DFT results

When Zn2PI [No. 33] (temperature: 300) is calculated with Boltzmann equation in r2SCAN, the average κ_L (r2SCAN, 300 K) is 0.70 W/m·K, the smallest eigenvalue of the κ_L tensor at 300 K (r2SCAN-BTE) is 0.67 W/m·K, the ratio of largest to smallest principal lattice thermal conductivity at 300 K from the phonon Boltzmann equation at the r²SCAN level is 1.22, the average phonon linewidth-to-frequency ratio at 300 K from the Boltzmann transport equation with r2SCAN is 5.82 % and the relative coherence contribution to the lattice thermal conductivity at 300 K (BTE, r2SCAN) is 30.46 %. When chalcopyrite CdSnP2 [I-42d] (temperature: 300) is calculated with Boltzmann equation in r2SCAN, the average κ_L (r2SCAN, 300 K) is 17.11 W/m·K, the smallest eigenvalue of the κ_L tensor at 300 K (r2SCAN-BTE) is 16.88 W/m·K, the ratio of largest to smallest principal lattice thermal conductivity at 300 K from the phonon Boltzmann equation at the r²SCAN level is 1.04, the average phonon linewidth-to-frequency ratio at 300 K from the Boltzmann transport equation with r2SCAN is 0.48 % and the relative coherence contribution to the lattice thermal conductivity at 300 K (BTE, r2SCAN) is 0.60 %. Experimentally, it has a thermal conductivity of 14 W/(m K) (chalcopyrite, 300 K). When Zn2SrO3 [No. 36] (temperature: 300) is calculated with Boltzmann equation in r2SCAN, the average κ_L (r2SCAN, 300 K) is 4.51 W/m·K, the smallest eigenvalue of the κ_L tensor at 300 K (r2SCAN-BTE) is 3.51 W/m·K, the ratio of largest to smallest principal lattice thermal conductivity at 300 K from the phonon Boltzmann equation at the r²SCAN level is 1.48, the average phonon linewidth-to-frequency ratio at 300 K from the Boltzmann transport equation with r2SCAN is 2.33 % and the relative coherence contribution to the lattice thermal conductivity at 300 K (BTE, r2SCAN) is 5.64 %. When GeSiO4 [No. 152] (temperature: 300) is calculated with Boltzmann equation in r2SCAN, the average κ_L (r2SCAN, 300 K) is 6.34 W/m·K, the smallest eigenvalue of the κ_L tensor at 300 K (r2SCAN-BTE) is 4.82 W/m·K, the ratio of largest to smallest principal lattice thermal conductivity at 300 K from the phonon Boltzmann equation at the r²SCAN level is 1.95, the average phonon linewidth-to-frequency ratio at 300 K from the Boltzmann transport equation with r2SCAN is 1.60 % and the relative coherence contribution to the lattice thermal conductivity at 300 K (BTE, r2SCAN) is 6.00 %. We ran Boltzmann equation in r2SCAN on BaAl4O7 [C2/c] (temperature: 300) and found that its average κ_L (r2SCAN, 300 K) is 6.97 W/m·K, its average phonon linewidth-to-frequency ratio at 300 K from the Boltzmann transport equation with r2SCAN is 1.24 % and its relative coherence contribution to the lattice thermal conductivity at 300 K (BTE, r2SCAN) is 7.98 %. We ran Boltzmann equation in r2SCAN on HgCdSeS [I212121] (temperature: 300) and found that its average κ_L (r2SCAN, 300 K) is 0.785 W/m·K, its smallest eigenvalue of the κ_L tensor at 300 K (r2SCAN-BTE) is 0.54 W/m·K, its ratio of largest to smallest principal lattice thermal conductivity at 300 K from the phonon Boltzmann equation at the r²SCAN level is 1.68, its average phonon linewidth-to-frequency ratio at 300 K from the Boltzmann transport equation with r2SCAN is 4.09 % and its relative coherence contribution to the lattice thermal conductivity at 300 K (BTE, r2SCAN) is 12.65 %. When ScLaGe2O7 [No. 14] (temperature: 300) is calculated with Boltzmann equation in r2SCAN, the average κ_L (r2SCAN, 300 K) is 3.41 W/m·K, the smallest eigenvalue of the κ_L tensor at 300 K (r2SCAN-BTE) is 3.31 W/m·K, the ratio of largest to smallest principal lattice thermal conductivity at 300 K from the phonon Boltzmann equation at the r²SCAN level is 1.07, the average phonon linewidth-to-frequency ratio at 300 K from the Boltzmann transport equation with r2SCAN is 1.88 % and the relative coherence contribution to the lattice thermal conductivity at 300 K (BTE, r2SCAN) is 15.13 %. We ran Boltzmann equation in r2SCAN on aluminum vanadate [No. 152] (temperature: 300) and found that its average κ_L (r2SCAN, 300 K) is 1.99 W/m·K, its smallest eigenvalue of the κ_L tensor at 300 K (r2SCAN-BTE) is 1.65 W/m·K, its ratio of largest to smallest principal lattice thermal conductivity at 300 K from the phonon Boltzmann equation at the r²SCAN level is 1.61, its r2SCAN average phonon linewidth-to-frequency ratio at 300 K is 5.1 % and its relative coherence contribution to the lattice thermal conductivity at 300 K (BTE, r2SCAN) is 34.16 %. When lanthanum stannate pyrochlore (temperature: 300) is calculated with Boltzmann equation in r2SCAN, the average κ_L (r2SCAN, 300 K) is 7.46 W/m·K, the smallest eigenvalue of the κ_L tensor at 300 K (r2SCAN-BTE) is 7.46 W/m·K, the ratio of largest to smallest principal lattice thermal conductivity at 300 K from the phonon Boltzmann equation at the r²SCAN level is 1.00, the average phonon linewidth-to-frequency ratio at 300 K from the Boltzmann transport equation with r2SCAN is 2.06 % and the relative coherence contribution to the lattice thermal conductivity at 300 K (BTE, r2SCAN) is 5.68 %. We ran Boltzmann equation in r2SCAN on BeCd3S4 [No. 31] (temperature: 300) and found that its average κ_L (r2SCAN, 300 K) is 5.72 W/m·K, its smallest eigenvalue of the κ_L tensor at 300 K (r2SCAN-BTE) is 5.00 W/m·K, its ratio of largest to smallest principal lattice thermal conductivity at 300 K from the phonon Boltzmann equation at the r²SCAN level is 1.24, its average phonon linewidth-to-frequency ratio at 300 K from the Boltzmann transport equation with r2SCAN is 1.23 % and its relative coherence contribution to the lattice thermal conductivity at 300 K (BTE, r2SCAN) is 1.81 %.